{"compound": "hexagonal WSi2P4", "space_group": "P6_3/mmc", "method": "r²SCAN", "ΔE for the lowest-energy site swap of two unlike atoms [eV]": 6.27}
{"compound": "orthorhombic Fe3Al2B2", "space_group": "Cmmm", "method": "r²SCAN", "ΔE for the lowest-energy site swap of two unlike atoms [eV]": 1.20}
{"compound": "MnAl", "space_group": "Pmma", "method": "r²SCAN", "ΔE for the lowest-energy site swap of two unlike atoms [eV]": 0.88}
{"compound": "orthorhombic NbOsSi2", "space_group": "Pbam", "system": "elements: metals", "method": "r²SCAN", "ΔE for the lowest-energy site swap of two unlike atoms [eV]": 2.18}
{"compound": "Ru2TiSi", "space_group": "Fm-3m", "system": "elements: metals", "method": "r2SCAN+rVV10", "ΔE for the lowest-energy site swap of two unlike atoms [eV]": 1.51}
{"compound": "cubic TaFeGe", "space_group": "F-43m", "system": "elements: metals", "method": "r²SCAN", "remark": "another defect is cheaper", "ΔE for the lowest-energy site swap of two unlike atoms [eV]": 2.61}
{"compound": "trigonal Mg5TeSe3S", "space_group": "P3m1", "system": "elements: metals", "method": "r²SCAN", "remark": "another defect is cheaper", "ΔE for the lowest-energy site swap of two unlike atoms [eV]": 7.18}
{"compound": "rhombohedral Ca3Bi2Al2O3", "space_group": "R32", "system": "elements: metals", "method": "r²SCAN", "ΔE for the lowest-energy site swap of two unlike atoms [eV]": 3.56}
{"compound": "tetragonal Al3SbP2", "space_group": "P-42_1m", "method": "r2SCAN+rVV10", "ΔE for the lowest-energy site swap of two unlike atoms [eV]": 3.07}
{"compound": "tetragonal Cu2ZnSnS4", "space_group": "I-4", "method": "r²SCAN", "ΔE for the lowest-energy site swap of two unlike atoms [eV]": 0.24}
{"compound": "cubic HgRh2S4", "space_group": "Fd-3m", "system": "elements: metals", "method": "r²SCAN", "ΔE for the lowest-energy site swap of two unlike atoms [eV]": 2.86}
{"compound": "monoclinic AgBO2", "space_group": "Cc", "method": "r²SCAN", "ΔE for the lowest-energy site swap of two unlike atoms [eV]": 2.42}
{"compound": "VNiP", "space_group": "Pnma", "method": "r²SCAN", "ΔE for the lowest-energy site swap of two unlike atoms [eV]": 1.28}
{"compound": "MgRe2N4", "space_group": "Pnnm", "system": "elements: metals", "method": "r²SCAN", "ΔE for the lowest-energy site swap of two unlike atoms [eV]": 7.45}
{"compound": "cubic Os2TiSi", "space_group": "Fm-3m", "system": "elements: metals", "method": "r2SCAN+rVV10", "ΔE for the lowest-energy site swap of two unlike atoms [eV]": 0.67}
{"compound": "Sc2TiO5", "space_group": "P21/c", "system": "elements: metals", "method": "HSE", "ΔE for the lowest-energy site swap of two unlike atoms [eV]": 0.26}